{"compound": "SiH4 adsorbed on Si-terminated Mo3Si(110) precovered with 3.7 N(CH3)2 per nm²", "system": "1.35 nm² cell", "method": "rev-vdW-DF2", "remark": "the search may have missed a lower arrangement of the layer", "d_min(Si–Mo), adsorbate Si to surface Mo [Å]": 2.64, "shortest Si(adsorbate)–Si(surface) bond length [Å]": 2.73, "d_min(H–Mo), adsorbate H to surface Mo [Å]": 1.83, "r_max(Si–H), adsorbate-internal bonds [Å]": 1.68}